Calculated properties

Q: What does r²SCAN-D4/SMD//B3LYP-D4 give for the aqueous cleavage of the Si-C bond of SiF3-CH2Cl (a cluster model of a low-k film, as made or after a plasma) by water (3 further explicit waters, in pure water, associative path) (remark: this method missed its lab check)?
A: The G_rel of the 1st intermediate (adduct, T = 25 °C, referenced to separated reactants) is 8.1 kJ/mol, the G(INT2, adduct) − G(separated reactants) at 25 °C is 8.6 kJ/mol, the G_rel(TS3) referenced to separated reactants, Si-C bond cleavage plus H transfer, 25 °C is 118.1 kJ/mol and the ΔG of the product complex vs. separated reactants (25 °C) is -91.5 kJ/mol.

Q: What does r²SCAN-D4/SMD//B3LYP-D4 give for the aqueous cleavage of the Ga-O bond of Ga(OH)2(H2O)-OSn(OH)3 (a cluster model of an oxide of In, Ga, Zn or Sn, such as IGZO or ITO) by HF2⁻ (pathway with the entering group first bound to the metal, at 1 M etchant with 3 more explicit waters) (remark: this method missed its lab check; includes the metal's uptake of water; the metal may hold too few waters; forms with a further bridge, which can be much lower, were left out)?
A: The ΔG of the first intermediate (bond unbroken, new non-aqua ligand on the metal) vs. separated reactants at 25 °C is -99.5 kJ/mol, the ΔG(TS2, Ga–F formation + H transfer) vs. separated reactants at 25 °C is -96.8 kJ/mol, the ΔG(separated reactants → Int2) at 25 °C, with the bond still intact and a new ligand other than water on the metal is -124.5 kJ/mol and the Gibbs energy ΔG of the Ga–O bond-breaking transition state TS3 at 25 °C referenced to infinitely separated reactants is -85.8 kJ/mol.